DFT results

crystal & symmetry & system & method & remark & result \\
\hline
HfZrS4 & P-3m1 & +0.75% biaxial strain in the (0001) plane & B3PW91 & - & calculated band gap 2.10 eV \\
TiWCu & P4/nmm & - & WC & - & calculated band gap 0.00 eV \\
Na2SrI4 & C2/m & - & DFT-r2SCAN & - & mass density 3.737 g/cm3; average distance from each atom to its closest neighbor 3.157 Å; cell length a 16.78 Å; lattice constant b 4.734 Å; c 7.920 Å; lattice parameter β (conventional cell) 115.0 degrees \\
Ba2ScAsO6 & Fm-3m & - & DFT-r2SCAN & doubtful & direction-averaged hole mass mh (harmonic mean) 1.310 m₀ \\